Computed values

SrNi4Sn2 (I4/mcm) was studied in HSE06 hybrid DFT (remark: doubtful: it includes the strain energy of another functional's geometry), where its energy of formation equals -0.3 eV per atom.
Within HSE06 hybrid DFT, the (101) surface of MnAl (P4/mmm) (6.4 Å film) is found to have a calculated band gap of 0.0 eV.
Within DFT (PBEsol), Si_Tl (6-fold site) in Nb₂Tl₅S₄Cl₉ (Immm, No. 71) (1 in 10) is found to have a net spin moment of the cell of 1 μB and a largest spin moment on one atom of 0.300 μB.
Co₂NiPtCu₆ (Pm, No. 6) was studied in PET-OMat-S (machine-learned potential), where its transverse speed of sound in a polycrystal equals 2.494 km/s and its elastic Debye temperature equals 364.1 K.
Na2PdH4 (I4/mmm) was studied in MS1, where its calculated widest gap near the Fermi level equals 2.528 eV and its calculated gap between filled and empty levels equals 2.528 eV.
Within r2SCAN meta-GGA, Sb_Si in gamma-Nb₅Si₃ (1 in 12) is found to have a density of states within about 0.4 eV of the Fermi level of 0.569 states/eV per atom.
Experiment gives MnGaGe (P4/nmm) a = 3.963, c = 5.895 Å (Cu2Sb type). MnGaGe (P4/nmm) was studied in r2SCAN meta-GGA, where its lattice constant a equals 4.014 Å and its lattice constant c equals 5.896 Å.
Within LAK, v_Ni⁰ (site 2 of 2) in Ni₆InSn (P6̄m2, No. 187) (24-atom cell, from the pure elements) (remark: doubtful: it includes the strain energy of another functional's geometry) is found to have a defect formation energy of 0.4 eV.
Au_Ag⁰ in Au₃Ag (Pmm2, No. 25) (32-atom cell) was studied in DFT-LDA, where its density of states within about 0.4 eV of the Fermi level equals 0.283 states/eV per atom.
Pb₂Sn₂Te₃Se (Cm, No. 8) was studied in rev-vdW-DF2, where its energy of formation equals -0.3 eV per atom.
A (110) slab of TiHfCN (P4/mmm, No. 123) (11.0 Å film) was studied in r2SCAN meta-GGA, where its density of states within about 0.2 eV of the Fermi level equals 0.234 states/eV per atom.
Within r2SCAN+SOC, a (110) slab of Ir₃Pt (P4/mmm, No. 123) (5.8 Å film) is found to have a work function of 5.5 eV.